Calculated properties

Within r2SCAN+rVV10, La3As2 [R-3m] is found to have a DOS-weighted average of E − EF over occupied As 4p states of -2.37 eV. AgIn3Bi2 [Cmcm] was studied in r2SCAN+rVV10, where its DOS-weighted average of E − EF over occupied Bi 6s states equals -10.76 eV, its Bi 6p orbital occupancy per atom equals 3.1 and its DOS-weighted average of E − EF over occupied Bi 6p states equals -2.98 eV. Tl2AgPdCl6 [I4/m] was studied in r2SCAN+rVV10, where its DOS-weighted average of E − EF over occupied Pd 4d states equals -3.30 eV, its Cl 3p orbital occupancy per atom equals 5.4 and its DOS-weighted average of E − EF over occupied Cl 3p states equals -3.19 eV. Within r2SCAN, silver tin diselenide (AgSnSe2) [R-3m] is found to have a DOS-weighted average of E − EF over occupied Se 4p states of -3.36 eV. Ba3LaSe4 [Cmmm] was studied in r2SCAN+rVV10, where its DOS-weighted average of E − EF over occupied Se 4p states equals -3.74 eV. Within r2SCAN, NbVSi2As2 [P4mm] is found to have a DOS-weighted average of E − EF over occupied As 4s states of -11.44 eV, an As 4p orbital occupancy per atom of 3.4 and a DOS-weighted average of E − EF over occupied As 4p states of -3.82 eV. Within r2SCAN+rVV10, americium monoantimonide (AmSb) [Fm-3m] is found to have a DOS-weighted average of E − EF over occupied Sb 5p states of -1.63 eV. Na3Sr2YbBiAs2 [Amm2] was studied in r2SCAN+rVV10, where its DOS-weighted average of E − EF over occupied Bi 6p states equals -2.65 eV, its As 4s orbital occupancy per atom equals 1.7, its DOS-weighted average of E − EF over occupied As 4s states equals -10.73 eV, its As 4p orbital occupancy per atom equals 4.6 and its DOS-weighted average of E − EF over occupied As 4p states equals -2.64 eV.